DFT results

F4 Li11 O9 Ta3 (space group Cm) | DFT-HSE06 | theoretical direct band gap: 2.72 eV
intermetallic ScOsIr6 (space group Fm-3m) | DFT-PBEsol | cell volume per atom: 14 Å³/atom
intermetallic Sr2Ca2Hg (space group I4/mmm) | DFT-r2SCAN | ΔHf: -0.2 eV per atom
intermetallic Li2Ba3Ag2Au2 (space group I4/mmm), wavelength: 530, thickness: 10 | PBE, for the best-conducting or the mean polarisation | lowest plasmon energy for the most conductive or the average polarisation: 8.83 eV